DFT results

Formula & Symmetry & Case & Theory & Result \\
\hline
ScMo₂Al₄ & I4/mmm, No. 139 & (101) face, 16.5 Å thick & GGA-PBEsol & calculated energy gap 0.00 eV \\
ordered Ba₀.₇₅Ca₀.₂₅ & P4/mmm, No. 123 & (110) face, 16.9 Å thick & GGA-PBEsol & average DOS within approximately ±0.2 eV of the Fermi level 1.520 states/eV per atom \\